Calculated properties

RbCo$_2$F$_6$ in F-43m, no. 216; r2SCAN+U; energy of antiparallel relative to parallel spins with identical cell and atomic positions: -108.1 meV per magnetic atom; Δ(E$_{AFM}$ − E$_{FM}$) per +1% volumetric strain: 3.09 meV per magnetic atom; excess volume ΔV/V of the FM configuration over the antiparallel configuration: 0.86 %; moment magnitude with parallel spin alignment relative to that with antiparallel alignment: 1.03
MnNi$_2$Cu in P4/mmm, no. 123; DFT-PBE; energy of antiparallel relative to parallel spins with identical cell and atomic positions: 103.0 meV per magnetic atom; Δ(E$_{AFM}$ − E$_{FM}$) per +1% volumetric strain: -1.76 meV per magnetic atom; excess volume ΔV/V of the FM configuration over the antiparallel configuration: -0.37 %; moment magnitude with parallel spin alignment relative to that with antiparallel alignment: 1.19
rubidium manganese tribromide in P6$_3$/mmc, no. 194; r2SCAN+U; energy of antiparallel relative to parallel spins with identical cell and atomic positions: -22.5 meV per magnetic atom; Δ(E$_{AFM}$ − E$_{FM}$) per +1% volumetric strain: 0.92 meV per magnetic atom; moment magnitude with parallel spin alignment relative to that with antiparallel alignment: 1.00; excess volume ΔV/V of the FM configuration over the antiparallel configuration: 0.58 %
tau-manganese aluminum; DFT-r2SCAN; energy of antiparallel relative to parallel spins with identical cell and atomic positions: -71.0 meV per magnetic atom; Δ(E$_{AFM}$ − E$_{FM}$) per +1% volumetric strain: -6.81 meV per magnetic atom; moment magnitude with parallel spin alignment relative to that with antiparallel alignment: 0.90
NiCrF$_6$ in Pn-3, no. 201; r2SCAN+U; energy of antiparallel relative to parallel spins with identical cell and atomic positions: -5.6 meV per magnetic atom; Δ(E$_{AFM}$ − E$_{FM}$) per +1% volumetric strain: 1.31 meV per magnetic atom; excess volume ΔV/V of the FM configuration over the antiparallel configuration: 0.90 %; moment magnitude with parallel spin alignment relative to that with antiparallel alignment: 1.01; absolute value of the change in E(↑↓) − E(↑↑) for a volume expansion of 1%: 1.31 meV per magnetic atom; magnitude of the critical volume strain for the energy crossover of the two magnetic orderings: 3.3 %
NiF3 in R-3; r2SCAN+U; energy of antiparallel relative to parallel spins with identical cell and atomic positions: 10.8 meV per magnetic atom; Δ(E$_{AFM}$ − E$_{FM}$) per +1% volumetric strain: 0.41 meV per magnetic atom; excess volume ΔV/V of the FM configuration over the antiparallel configuration: 0.14 %; moment magnitude with parallel spin alignment relative to that with antiparallel alignment: 1.06; absolute value of the change in E(↑↓) − E(↑↑) for a volume expansion of 1%: 0.41 meV per magnetic atom; magnitude of the critical volume strain for the energy crossover of the two magnetic orderings: 24.9 %
AgNiMoF$_6$ in R3, no. 146; r2SCAN+U; energy of antiparallel relative to parallel spins with identical cell and atomic positions: 1.5 meV per magnetic atom; Δ(E$_{AFM}$ − E$_{FM}$) per +1% volumetric strain: -0.04 meV per magnetic atom; excess volume ΔV/V of the FM configuration over the antiparallel configuration: -0.01 %; moment magnitude with parallel spin alignment relative to that with antiparallel alignment: 1.01; absolute value of the change in E(↑↓) − E(↑↑) for a volume expansion of 1%: 0.04 meV per magnetic atom; magnitude of the critical volume strain for the energy crossover of the two magnetic orderings: 41.8 %
CoF3 in C2/c; r2SCAN+U; energy of antiparallel relative to parallel spins with identical cell and atomic positions: -140.0 meV per magnetic atom; Δ(E$_{AFM}$ − E$_{FM}$) per +1% volumetric strain: -2.91 meV per magnetic atom; excess volume ΔV/V of the FM configuration over the antiparallel configuration: -3.34 %; moment magnitude with parallel spin alignment relative to that with antiparallel alignment: 1.02
Na$_2$CrBr$_4$ in C2/m, no. 12; r2SCAN+rVV10; energy of antiparallel relative to parallel spins with identical cell and atomic positions: -5.9 meV per magnetic atom; Δ(E$_{AFM}$ − E$_{FM}$) per +1% volumetric strain: 0.17 meV per magnetic atom; moment magnitude with parallel spin alignment relative to that with antiparallel alignment: 1.00; excess volume ΔV/V of the FM configuration over the antiparallel configuration: 0.08 %
Ag$_2$ZnMnO$_4$ in P2/m, no. 10; DFT-r2SCAN; energy of antiparallel relative to parallel spins with identical cell and atomic positions: -4.4 meV per magnetic atom; Δ(E$_{AFM}$ − E$_{FM}$) per +1% volumetric strain: 0.24 meV per magnetic atom; moment magnitude with parallel spin alignment relative to that with antiparallel alignment: 1.01; excess volume ΔV/V of the FM configuration over the antiparallel configuration: 0.03 %
CsFeO$_2$ in I-42d, no. 122; r2SCAN+U; energy of antiparallel relative to parallel spins with identical cell and atomic positions: -364.3 meV per magnetic atom; Δ(E$_{AFM}$ − E$_{FM}$) per +1% volumetric strain: 3.69 meV per magnetic atom; excess volume ΔV/V of the FM configuration over the antiparallel configuration: 1.31 %; moment magnitude with parallel spin alignment relative to that with antiparallel alignment: 1.04
Zr$_2$NiAl$_3$ in R-3m, no. 166; DFT-r2SCAN; energy of antiparallel relative to parallel spins with identical cell and atomic positions: -16.1 meV per magnetic atom; Δ(E$_{AFM}$ − E$_{FM}$) per +1% volumetric strain: -0.20 meV per magnetic atom; moment magnitude with parallel spin alignment relative to that with antiparallel alignment: 0.89; excess volume ΔV/V of the FM configuration over the antiparallel configuration: -0.07 %
ScMnCoRh in F-43m, no. 216; DFT-r2SCAN; energy of antiparallel relative to parallel spins with identical cell and atomic positions: 72.9 meV per magnetic atom; Δ(E$_{AFM}$ − E$_{FM}$) per +1% volumetric strain: -5.53 meV per magnetic atom; excess volume ΔV/V of the FM configuration over the antiparallel configuration: -2.20 %; moment magnitude with parallel spin alignment relative to that with antiparallel alignment: 1.02
MnPtF6 in Fm-3m; r2SCAN+U; energy of antiparallel relative to parallel spins with identical cell and atomic positions: -21.5 meV per magnetic atom; Δ(E$_{AFM}$ − E$_{FM}$) per +1% volumetric strain: 1.70 meV per magnetic atom; excess volume ΔV/V of the FM configuration over the antiparallel configuration: 0.26 %; moment magnitude with parallel spin alignment relative to that with antiparallel alignment: 1.04; relative reduction in E$_{FM}$ − E$_{AFM}$ at ΔV/V = +1%: 7.9 %; stabilisation energy of antiparallel over parallel spin order on the same fixed structure: 22 meV per magnetic atom
Sc$_2$CoGe$_2$ in C2/m, no. 12; DFT-r2SCAN; energy of antiparallel relative to parallel spins with identical cell and atomic positions: -7.7 meV per magnetic atom; Δ(E$_{AFM}$ − E$_{FM}$) per +1% volumetric strain: -0.34 meV per magnetic atom; moment magnitude with parallel spin alignment relative to that with antiparallel alignment: 1.07; excess volume ΔV/V of the FM configuration over the antiparallel configuration: -0.06 %
LiVF$_3$ in R3c, no. 161; r2SCAN+U; energy of antiparallel relative to parallel spins with identical cell and atomic positions: 1.2 meV per magnetic atom; Δ(E$_{AFM}$ − E$_{FM}$) per +1% volumetric strain: -0.01 meV per magnetic atom; excess volume ΔV/V of the FM configuration over the antiparallel configuration: 0.00 %; moment magnitude with parallel spin alignment relative to that with antiparallel alignment: 1.00
CoTcO$_3$ in P1, no. 1; DFT-r2SCAN; energy of antiparallel relative to parallel spins with identical cell and atomic positions: -190.1 meV per magnetic atom; Δ(E$_{AFM}$ − E$_{FM}$) per +1% volumetric strain: 7.96 meV per magnetic atom; excess volume ΔV/V of the FM configuration over the antiparallel configuration: 2.20 %; moment magnitude with parallel spin alignment relative to that with antiparallel alignment: 1.08
lithium chromite in Pmmn, no. 59; r2SCAN+U; energy of antiparallel relative to parallel spins with identical cell and atomic positions: -30.6 meV per magnetic atom; Δ(E$_{AFM}$ − E$_{FM}$) per +1% volumetric strain: 2.94 meV per magnetic atom; excess volume ΔV/V of the FM configuration over the antiparallel configuration: 0.97 %; moment magnitude with parallel spin alignment relative to that with antiparallel alignment: 1.02; relative reduction in E$_{FM}$ − E$_{AFM}$ at ΔV/V = +1%: 9.6 %; stabilisation energy of antiparallel over parallel spin order on the same fixed structure: 31 meV per magnetic atom
Ca$_4$Mn$_3$SnO$_{12}$ in P2$_1$/c, no. 14; r2SCAN+U; energy of antiparallel relative to parallel spins with identical cell and atomic positions: -10.7 meV per magnetic atom; Δ(E$_{AFM}$ − E$_{FM}$) per +1% volumetric strain: 1.17 meV per magnetic atom; excess volume ΔV/V of the FM configuration over the antiparallel configuration: 0.14 %; moment magnitude with parallel spin alignment relative to that with antiparallel alignment: 1.01; absolute value of the change in E(↑↓) − E(↑↑) for a volume expansion of 1%: 1.17 meV per magnetic atom; magnitude of the critical volume strain for the energy crossover of the two magnetic orderings: 8.0 %
NiMnF$_6$ in P-31c, no. 163; r2SCAN+U; energy of antiparallel relative to parallel spins with identical cell and atomic positions: 6.6 meV per magnetic atom; Δ(E$_{AFM}$ − E$_{FM}$) per +1% volumetric strain: 0.61 meV per magnetic atom; excess volume ΔV/V of the FM configuration over the antiparallel configuration: 0.37 %; moment magnitude with parallel spin alignment relative to that with antiparallel alignment: 1.01; absolute value of the change in E(↑↓) − E(↑↑) for a volume expansion of 1%: 0.61 meV per magnetic atom; magnitude of the critical volume strain for the energy crossover of the two magnetic orderings: 9.5 %
NaLaCrRuO6 in P21; r2SCAN+U; energy of antiparallel relative to parallel spins with identical cell and atomic positions: -243.9 meV per magnetic atom; Δ(E$_{AFM}$ − E$_{FM}$) per +1% volumetric strain: 8.57 meV per magnetic atom; excess volume ΔV/V of the FM configuration over the antiparallel configuration: 1.37 %; moment magnitude with parallel spin alignment relative to that with antiparallel alignment: 1.08
ThCo2P2 in P4/nmm; DFT-r2SCAN; energy of antiparallel relative to parallel spins with identical cell and atomic positions: -1.0 meV per magnetic atom; Δ(E$_{AFM}$ − E$_{FM}$) per +1% volumetric strain: -0.03 meV per magnetic atom; moment magnitude with parallel spin alignment relative to that with antiparallel alignment: 1.01; excess volume ΔV/V of the FM configuration over the antiparallel configuration: 0.00 %
K$_2$CaCoF$_6$ in P4/mmm, no. 123; r2SCAN+U; energy of antiparallel relative to parallel spins with identical cell and atomic positions: -12.7 meV per magnetic atom; Δ(E$_{AFM}$ − E$_{FM}$) per +1% volumetric strain: 0.51 meV per magnetic atom; moment magnitude with parallel spin alignment relative to that with antiparallel alignment: 1.00; excess volume ΔV/V of the FM configuration over the antiparallel configuration: 0.08 %; absolute value of the change in E(↑↓) − E(↑↑) for a volume expansion of 1%: 0.51 meV per magnetic atom; magnitude of the critical volume strain for the energy crossover of the two magnetic orderings: 24.7 %